Computed values

crystal	space group	theory	remark	formation energy from the elements [eV atom⁻¹]
Ba2BiNbO6	P4/mmm, no. 123	optB86b-vdW	doubtful: it includes the strain energy of another functional's geometry	-2.53